Simulation summary

(001) silicon with a nitrided SiO2 dielectric, Si atom (bonded to 4 Si at 2.35 to 2.36 Å; 8.7 Å into the Si from the interface) in a stack
functional: HSE06 ΔSCF
remark: atoms' shifts narrowly missed their lab check; one small model of the interface; the frozen core made Si's shifts 12% too large in test molecules
Si 2p core-level shift with respect to the mean binding energy in the silicon interior: 0.00 eV